First-principles data

BaGa2O4 (Ama2), neutral Ga monovacancy, pure-element reservoirs, 42-atom supercell by GGA-PBEsol → ΔE_f 7.8 eV